Computed values

| compound | symmetry | system | functional | remark | result |
|---|---|---|---|---|---|
| amorphous Ga-Zn oxide (Ga:Zn = 5:1) | - | Zn atom (bonded to 4 O at 1.93 to 2.32 Å), defect-free, quenched sample 1 | LAK on r2SCAN geometries | such values missed their lab check; a learned potential made the glass | ⁶⁷Zn quadrupolar coupling constant C_Q 29.5 MHz |
| diamond cubic Si | Fd-3m | B on Si's site next to interstitial Cr, charge 0, spin 5/2, about C3v symmetry, nucleus: Si with 4 Si at 2.36 to 2.41 Å and 1 Cr at 2.79 Å, 2.79 Å from the atom with the most spin, mean of 3 alike | DD-PBE0 on HSE06 geometries | - | net spin within the atom's Voronoi cell 0.063 electrons |
| SiH3SiHSiH3 adsorbed on Si-terminated tetragonal MoSi2(112) precovered with 19.4 Mo per nm² | - | 1.24 nm² cell | rev-vdW-DF2 | the surface itself rearranges; a bond is so stretched that an adsorbate may be little more than its pieces; the layer rearranges into a lower form than its reference; an adsorbed state may be short-lived | adsorbate net charge from Bader charge analysis -1.22 e; change in surface work function after adsorption 0.34 eV; harmonic ν_max of the adsorbate 2121 cm-1 |
| a-Si3N4 with 4.3 F/nm² and 4.3 NH/nm² | - | reaction N-H* + HfCp(NMe2)3 → N-Hf(C5H5)(NMe2)2* + HNMe2 (HfCp(NMe2)3 = (cyclopentadienyl)tris(dimethylamido)hafnium), 1.16 nm² supercell | r2SCAN+rVV10 | this method missed its lab check on barriers; crowded by its periodic images; its edge-sharing tetrahedra may be unusually reactive; one patch of a glass that a learned potential made; other bonds change too; the adsorbed molecule has a nearly broken bond; the slab has a lower form | E_a from the adsorbed state 0.67 eV |
| ZrO2:Sr (Pca2₁, 3.12% cation-site substitution, 1.56% of O sites vacant for charge balance) | - | biaxially strained (0%) (001) film, single Zr31SrO63 SQS, coherent polarization reversal, O-crossing path through Pbcm (cation planes traversed) | r2SCAN+rVV10 | this method missed its lab check; real films switch at far lower fields | theoretical intrinsic coercivity from the steepest slope of the polarization-reversal path, forward 14.7 MV/cm; intrinsic coercive field from the maximum slope of the switching path, backward 14.7 MV/cm |
| aqueous [TeF4(H2O)] | - | distorted square pyramidal, singlet | ωB97M-V/SMD//B3LYP-D4 with no outer waters | - | IAO partial charge of Te 2.36 e; ⟨q_IAO⟩ of the F ligands -0.63 e; net IAO charge on the coordinated water molecule 0.16 e; net atomic charge of the most positive H from IAO population analysis 0.443 e |
| SiBr3CH3/t-WSi2(112) (Si-terminated) | - | - | optB88-vdW//rev-vdW-DF2 | the same calculation in rev-vdW-DF2 missed its lab check on binding energies | ΔG_ads (harmonic approximation, 200 °C, 10 Pa) 0.66 eV; ΔG_ads (harmonic approximation, 300 °C, 10 Pa) 0.92 eV; ΔG_ads (harmonic approximation, 400 °C, 10 Pa) 1.17 eV |
| solid C8H20Sb2 (SMILES C[CH2][Sb]([CH2]C)[Sb]([CH2]C)[CH2]C) | - | P-1 molecular crystal with 2 formula units in the primitive unit cell | r2SCAN-D4//rev-vdW-DF2 | the same calculation in rev-vdW-DF2 missed its lab check on differences between like compounds; the crystal's bond lengths may be wrong, to judge by measurements | sublimation energy at 0 K without ZPE 101.7 kJ/mol; enthalpy of sublimation at 298 K 98.1 kJ/mol; change in D4 dispersion energy on sublimation (static, gas minus crystal) 57.8 kJ/mol |
| niobium disilicide (NbSi2) | P6_222 | 0.2 atomic percent excess silicon | RPBE + dilute-defect thermodynamics | the same calculation in r2SCAN missed its lab check on diffusion in compounds | effective activation energy of Si vacancy diffusion along the c axis at 300 °C (formation + migration) 3.99 eV; E_a = E_f + E_m for diffusion along [001] mediated by Nb antisite-vacancy pairs at 300 °C, effective value 9.68 eV; E_a,eff for Nb_i-mediated diffusion along [001] at 300 °C (formation + migration) 8.59 eV; E_a,eff for Si_i-mediated diffusion along [001] at 300 °C (formation + migration) 2.68 eV |
| loss of one H atom from adsorbed CCHCHCHC(C)CHC to the Ru(0001) surface, leaving CCHC(C)CHCHCC* and H* | - | - | harmonic transition-state theory on rev-vdW-DF2 | this method missed its lab check on barriers | log10 of the forward rate constant in s⁻¹ at 200 °C 0.1; log10 of the forward rate constant in s⁻¹ at 300 °C 2.5; log10 of the forward rate constant in s⁻¹ at 400 °C 4.1; log10 of the backward rate constant in site⁻¹ s⁻¹ at 300 °C and unit coverages 3.5 |
| surface reaction SiI2N(C(CH3)(NCH(CH3)2))(CH(CH3)2)(ads) → iPr-amd(ads) + SiI2(ads) on the Ni/Si termination of NiSi(111) | - | iPr-amd: N,N'-diisopropylacetamidinate | optB88-vdW//rev-vdW-DF2 | not checked against measurements; the surface itself rearranges; a bond is so stretched that an adsorbate may be little more than its pieces | reaction energy for separately adsorbed reactants and products -0.59 eV |
| Si(001)/Si4O5N2 system | - | Si dangling bond (backed by three Si, a centre of the Pb family) near the interface, 0.9 Å into the Si from interface 1, total charge 0, reaction: Si• + HF → Si-F + H | HISS | one path at one site in one model; a route with other bond changes is lower; the released atom ends up bonded, not free; an end point may not be fully relaxed; more than one step, with one saddle converged; not checked against measurements | transition-state energy, E_TS, with the bare neutral dangling bond and HF in the gas phase as the energy zero 1.61 eV |
| H/4H-SiC(0001) (1 ML, atop Si) | - | surface C atom (bonded to 4 Si; 0.6 Å below the surface's top heavy atom; one of 12 alike) | PBEsol ΔSCF on r2SCAN+rVV10 geometries | - | binding energy E_b of the carbon 1s level with respect to the vacuum level on a scale anchored to one measured peak 288.21 eV; carbon 1s core-electron binding energy shift (ΔCEBE) from the same level in the substrate 0.05 eV |
| cubic scandium oxide | - | B incorporated on the O sublattice, under the most favourable growth conditions for the dopant, Δμ_B = -1.35 eV and Δμ_O = -6.43 eV relative to the elemental phases | r2SCAN with HSE06 band edges | not checked against measurements | formation energy at the VBM for charge state +3 -7.61 eV; formation energy at the VBM for charge state +2 -3.90 eV; formation energy at the VBM for charge state 0 4.21 eV; formation energy at the VBM for charge state -1 8.37 eV; formation energy at the VBM for charge state -2 13.74 eV; formation energy at the VBM for charge state -3 18.59 eV |
| gas-phase reaction BiH3 + H2O → BiH2(OH) + H2 | - | - | ωB97M-V//PBE0-D3(BJ) | not checked against measurements | reaction enthalpy at 298 K 25.9 kJ/mol; Gibbs free energy of reaction at 298 K and 1 bar 30 kJ/mol; Gibbs free energy of reaction at 500 K and 1 bar 32 kJ/mol; Gibbs free energy of reaction at 700 K and 1 bar 33 kJ/mol |
| gaseous Ta(NEtMe)2⁺ | - | triplet, rearranged, cation of: bis(ethylmethylamido)tantalum | B2GP-PLYP-D3(BJ)//ωB97X-D3(BJ) | the singlet is spin-contaminated, so the true gap may differ much; a ground state's spin is unsure | ΔE_elec(singlet − triplet) 0.08 eV |